[DFT-r2SCAN] Be3Pt2Ni (P-3m1): net spin moment = 0.05 μB/atom
[DFT-r2SCAN] Ti2ScCuS6 (P1): net spin moment = 0.00 μB/atom
[r2SCAN+rVV10] Ta2CdF12 (P-1): net spin moment = 0.00 μB/atom
[DFT-r2SCAN] PtNi14Sc6Si7 (R3m) (remark: the magnetic order is undecided): net spin moment = 0.02 μB/atom